Calculated properties

Within r²SCAN, cubic Pd₃Sb₂S₂ (I2₁3) is found to have a per-atom electron population of the occupied S(3p) states of 4.5 and a band center ε_3p − EF of occupied S states of -3.91 eV.
Within r2SCAN+U+rVV10, trigonal VNpRbCl₆ (P3̄1c) is found to have an E_f of -2.08 eV atom⁻¹.
Within HSE06, monoclinic ScKP₂Se₇ (C2) is found to have a calculated band gap of 2.24 eV.
rhombohedral Th₂RhBr₂ (R3̄m) was studied in r2SCAN+rVV10, where its calculated band gap in the presence of spin-orbit coupling equals 0.00 eV.
Within r²SCAN, trigonal SnLiKF₆ (P3̄1c) is found to have a per-atom electron population of the occupied K(3p) states of 6.0, an occupied K 3p band center relative to the valence band maximum of -8.34 eV, a per-atom electron population of the occupied Sn(5s) states of 0.5, an occupied Sn 5s band center relative to the valence band maximum of -4.65 eV, a per-atom electron population of the occupied Sn(5p) states of 0.7 and an occupied Sn 5p band center relative to the valence band maximum of -2.43 eV.
Within r²SCAN, tetragonal In₆PtBa (P4/mmm) is found to have an atomic volume of 26.5 Å³ per atom.
tetragonal Cu₃PO₄ (I4̄2m) was studied in r²SCAN, where its copper 3d density of states at the Fermi energy per eV per copper atom equals 0.20, its phosphorus 3p density of states at the Fermi energy per eV per phosphorus atom equals 0.002 and its oxygen 2p density of states at the Fermi energy per eV per oxygen atom equals 0.031.
Within HSE06, cubic ScLiRb₂Cl₆ (Fm3̄m) is found to have a calculated band gap of 5.35 eV.
Within r²SCAN, rhombohedral Rh₄MgSc₂Y (R3̄m) is found to have a calculated band gap of 0.00 eV.
Within r²SCAN, orthorhombic BiMnMg₁₄ (Amm2) is found to have a manganese electric field gradient (Vzz) of 2.47 ×10²¹ V/m², an EFG asymmetry parameter η at the Mn site of 0.02, a Mn quadrupolar coupling magnitude of 19.7 MHz, a highest-frequency Mn NQR line of 5.91 MHz, a bismuth electric field gradient (Vzz) of -12.7 ×10²¹ V/m² and an EFG asymmetry parameter η at the Bi site of 0.62.
Within r²SCAN, monoclinic Sc₄SiTe₂Se (P2/m) is found to have a per-atom electron population of the occupied Te(5p) states of 4.7, a band center ε_5p − EF of occupied Te states of -3.97 eV, a per-atom electron population of the occupied Se(4p) states of 4.8 and a band center ε_4p − EF of occupied Se states of -5.00 eV.
Within r²SCAN, orthorhombic WTa₁₁ (Cmmm) (remark: metallic, and in good metals electrons carry most of the heat) is found to have a Pugh's ductility index (B/G) of 3.07, a longitudinal elastic wave velocity (vl) of 4.22 km/s, a speed of sound (transverse waves) of 2.01 km/s, an average elastic wave velocity vm of 2.26 km/s, a Debye temperature of 258 K and an amorphous limit of the lattice thermal conductivity of 0.67 W/(m·K).
Within r2SCAN+rVV10 shifted to the HSE06 gap, RbLiGa2Br8 (R-3) is found to have an ordinary refractive index at 589 nm of 1.89 and an index of refraction along c at a wavelength of 589 nm of 1.87.
Within r²SCAN, Fe3Si4 (C2/m) is found to have a modulus of rigidity of 80.0 GPa, a Young's modulus E of 202 GPa, a ν of 0.26, a mass per unit volume of 5.06 g/cm³, a modulus of hydrostatic compression of 142 GPa and a universal anisotropy index A^U of 0.66.
tetragonal InSr₄S₅ (I4) was studied in r2SCAN+rVV10, where its modulus of rigidity equals 30.6 GPa, its Young's modulus E equals 77.2 GPa, its ν equals 0.26, its mass per unit volume equals 3.93 g/cm³, its modulus of hydrostatic compression equals 53.7 GPa and its universal anisotropy index A^U equals 0.77.
monoclinic SmLaK₂Se₄ (P2/m) was studied in r2SCAN+rVV10 (remark: 4f levels left out), where its ΔE_hull equals 4 meV per atom and its mass per unit volume equals 4.62 g/cm³.
rhombohedral Ni₇Yb₂ (R3̄m) was studied in r²SCAN, where its Yb-site μ_spin magnitude (incl. SOC) equals 0.26 Bohr magnetons and its net spin magnetic moment including spin–orbit interaction equals 3.03 μB per formula unit.
monoclinic Ba(BrO₃)₂·H₂O (C2/c) was studied in r²SCAN, where its electron effective mass at 16° from the c axis equals 0.83 mₑ, its electron eff. mass (16° off the (100) normal) equals 1.5 mₑ and its me*[010] equals 14 mₑ.
Within r²SCAN, monoclinic Cu₃Ca₃Si (C2/m) is found to have a calcium 3d density of states at the Fermi energy per eV per calcium atom of 0.42, a copper 3d density of states at the Fermi energy per eV per copper atom of 0.078 and a silicon 3p density of states at the Fermi energy per eV per silicon atom of 0.50.
Within r²SCAN, cubic Au₃Li₄F₁₂ (Im3̄) is found to have a total magnetic moment per atom of 0.05 μB/atom.
orthorhombic AcCs₃O₃ (Imma) was studied in r2SCAN+rVV10, where its ΔE_hull equals 46 meV per atom, its cohesive energy per atom equals 4.17 eV atom⁻¹, its mass per unit volume equals 5.90 g/cm³ and its energy of formation including the spin-orbit interaction equals -2.071 eV atom⁻¹.
TaRhIrGa (I-4m2) was studied in r²SCAN, where its E_f equals -0.70 eV atom⁻¹.
monoclinic GaPbBrCl₂ (P2₁/m) was studied in HSE06, where its calculated minimum direct energy gap equals 3.78 eV, its calculated band gap in the presence of spin-orbit coupling equals 3.10 eV and its calculated SOC-corrected minimum direct gap equals 3.19 eV.
triclinic Ti₇Cr₂O₁₇ (P1̄) was studied in r2SCAN+U, where its total magnetic moment per atom equals 0.00 μB/atom.